According to r2SCAN+rVV10, 4H SiC(11-20) covered by hexagonal PtSn(10-10) has a shortest distance across of 2.14 Å and an interface dipole of -0.583 eV.